crystal & space group & system & method & avg. NN distance r$_{NN}$ [Å] & shortest bond length from Li to its first coordination sphere [Å] & distance from lithium to the furthest atom in its first coordination sphere [Å] \\
\hline
trigonal lithium indium telluride & P-3m1 & +1.5% strain along [11-20], no Poisson relaxation & DFT-HSE06 & 2.985 & 3.016 & 3.041 \\